Computed values

C$_{10}$H$_{5}$BrO$_{3}$ (P$\bar{1}$) by r2SCAN+rVV10 => band gap pressure coefficient -122 meV/GPa, theoretical V(dE_g/dV) 1.69 eV, theoretical a$_{V}$ (lowest direct gap) 1.29 eV, bulk modulus B 13.9 GPa
Zn$_{4}$Pt$_{3}$Mn (I4/mmm) by r²SCAN => μ_Mn 3.89 μB
Pb$_{2}$TlNaI$_{6}$ (R3) by r2SCAN+rVV10 => formation energy from the elements -0.83 eV atom⁻¹
Co$_{4}$Gd$_{2}$Ba$_{2}$O$_{11}$ (P2/m) by r2SCAN+U => nearest-neighbour Co–O distance 1.81 Å, nearest-neighbour Gd–O distance 2.47 Å, nearest-neighbour Ba–O distance 2.76 Å
Cu$_{4}$Ca$_{3}$Ge$_{4}$ (Immm) by r²SCAN (remark: metallic, and in good metals electrons carry most of the heat) => bulk-to-shear modulus ratio 2.01, compressional wave velocity 4.86 km/s, transverse speed of sound 2.66 km/s, Debye velocity 2.97 km/s, Θ$_{D}$ 331 K, minimal lattice thermal conductivity (k$_{min}$) 0.80 W/mK
NpBaK$_{2}$O$_{5}$ (Immm) by r²SCAN => mean atomic volume 18.2 A^3/atom
Ta2V3Ge (P63/mmc) by r²SCAN => interband contribution to ε$_{2}$ at 0.5 eV 90, interband contribution to ε$_{2}$ at 0.75 eV 41, interband contribution to ε$_{2}$ at 1 eV 36, interband contribution to ε$_{2}$ at 1.25 eV 38, interband contribution to ε$_{2}$ at 1.5 eV 34, interband contribution to ε$_{2}$ at 2 eV 26
SrIn2CrBr6 (P-1) by HSE06 => theoretical E$_{g}$ 2.87 eV
AlZn$_{4}$Pt$_{5}$ (P4/mmm) by r²SCAN => formation energy from the elements -0.73 eV atom⁻¹
NpPb$_{2}$K$_{3}$Se$_{6}$ (C2/m) by r2SCAN+rVV10 => average K Bader charge 0.80 e, average Pb Bader charge 0.97 e, average Np Bader charge 1.91 e, average Se Bader charge -1.04 e
LaY5P6 (C2/m) by r²SCAN => occupation n_5d per La atom 2.0, occupation n_4f per La atom 0.2, E$_{F}$-referenced center of mass of the occupied La 4f partial DOS -1.53 eV, occupation n_4d per Y atom 1.9, occupation n_3p per P atom 4.0, E$_{F}$-referenced center of mass of the occupied P 3p partial DOS -2.05 eV
AuRuNb$_{2}$ (P4/mmm) by r²SCAN => 450 nm reflectance 57 %, 550 nm reflectance 63 %, 633 nm reflectance 64 %, 650 nm reflectance 63 %